First-principles data

| Crystal | Symmetry | Case | Functional | Result | measured |
|---|---|---|---|---|---|
| Zn2GeO4 | Pnma | - | r2SCAN+rVV10 | density 4.94 g/cm³; formation energy ΔE_cp relative to the most competing phases 63 meV atom⁻¹; crystal binding energy relative to isolated atoms 4.44 eV per atom | Zn2GeO4 (R-3): density 4.823 g/cm³ |
| rhombohedral MnSi15N32 | R-3, #148 | - | r²SCAN | density 4.34 g/cm³; formation energy ΔE_cp relative to the most competing phases 377 meV atom⁻¹; crystal binding energy relative to isolated atoms 5.31 eV per atom | - |
| cubic Pd32B | Pm-3m, #221 | spin polarisation off | r²SCAN | density 11.67 g/cm³; crystal binding energy relative to isolated atoms 4.19 eV per atom; density of states at the Fermi level 1.943 per eV per atom | - |
| monoclinic In2Ge2O7 | - | - | r²SCAN | density 5.66 g/cm³; formation energy ΔE_cp relative to the most competing phases -5 meV atom⁻¹; crystal binding energy relative to isolated atoms 4.79 eV per atom | - |
| Ir2MnGa | Fm-3m | - | r²SCAN | density 15.25 g/cm³; formation energy ΔE_cp relative to the most competing phases -20 meV atom⁻¹; crystal binding energy relative to isolated atoms 5.56 eV per atom; density of states at the Fermi level 0.28 per eV per atom | - |
| Mg3SbN | Pm-3m | - | r²SCAN | density 4.23 g/cm³; formation energy ΔE_cp relative to the most competing phases -37 meV atom⁻¹; crystal binding energy relative to isolated atoms 3.25 eV per atom | - |
| Sc3SeS2 | C2/m | - | r2SCAN+rVV10 | density 4.18 g/cm³; formation energy ΔE_cp relative to the most competing phases 38 meV atom⁻¹; crystal binding energy relative to isolated atoms 5.62 eV per atom; density of states at the Fermi level 0.46 per eV per atom | - |
| triclinic LaI4 | P-1, #2 | - | r2SCAN+rVV10 | density 4.97 g/cm³; formation energy ΔE_cp relative to the most competing phases 30 meV atom⁻¹; crystal binding energy relative to isolated atoms 3.37 eV per atom | - |
| rhombohedral Ta7V6 | R-3m, #166 | - | PBEsol | density 12.81 g/cm³; formation energy ΔE_cp relative to the most competing phases 41 meV atom⁻¹; density of states at the Fermi level 1.23 per eV per atom | - |
| cubic Ag32O15 | P-43m, #215 | spin polarisation off | r²SCAN | density 7.32 g/cm³; crystal binding energy relative to isolated atoms 3.00 eV per atom | - |
| BaHf4N6 | P21/m | - | r²SCAN | density 9.32 g/cm³; formation energy ΔE_cp relative to the most competing phases -52 meV atom⁻¹; crystal binding energy relative to isolated atoms 6.93 eV per atom | - |
| C14 TaMn2 | - | - | r²SCAN | density 11.30 g/cm³; formation energy ΔE_cp relative to the most competing phases -3 meV atom⁻¹; crystal binding energy relative to isolated atoms 4.87 eV per atom; density of states at the Fermi level 0.78 per eV per atom | - |
| cubic Os2TaAl | Fm-3m, #225 | - | r²SCAN | density 16.49 g/cm³; formation energy ΔE_cp relative to the most competing phases -185 meV atom⁻¹; crystal binding energy relative to isolated atoms 7.60 eV per atom; density of states at the Fermi level 0.03 per eV per atom | - |
| tetragonal Ni8Si | I4/mmm, #139 | - | r²SCAN | density 8.80 g/cm³; formation energy ΔE_cp relative to the most competing phases 27 meV atom⁻¹; crystal binding energy relative to isolated atoms 4.80 eV per atom; density of states at the Fermi level 0.81 per eV per atom | - |
| orthorhombic TaWB | Cmcm, #63 | - | r²SCAN | density 16.12 g/cm³; formation energy ΔE_cp relative to the most competing phases 204 meV atom⁻¹; crystal binding energy relative to isolated atoms 7.78 eV per atom; density of states at the Fermi level 0.22 per eV per atom | - |
| tetragonal Hg2GeTe4 | I-4, #82 | - | r²SCAN | density 6.95 g/cm³; formation energy ΔE_cp relative to the most competing phases -12 meV atom⁻¹; crystal binding energy relative to isolated atoms 2.13 eV per atom | - |